{"formula": "Si vacancy on the Si-terminated C49-ZrSi2(130) surface", "case": "unreconstructed surface, lowest-energy termination", "xc": "r2SCAN meta-GGA", "remark": "not checked against measurements; this ideal face wouldn't be stable in equilibrium", "Vineyard pre-exponential factor of the jump rate along [001] [THz]": 3.3, "magnitude of the imaginary mode frequency at the saddle point for the hop along [001] [THz]": 2.4}
{"formula": "the Si adatom on Ir/Si-terminated MnP-type IrSi(010)", "case": "ideal cut", "xc": "r2SCAN meta-GGA", "remark": "not checked against measurements; the perfect crystal would probably distort at 0 K; this ideal face wouldn't be stable in equilibrium; the crystal distorts easily, so it may depend on the cell", "Vineyard pre-exponential factor of the jump rate along [100] [THz]": 0.82, "magnitude of the imaginary mode frequency at the saddle point for the hop along [100] [THz]": 3.1}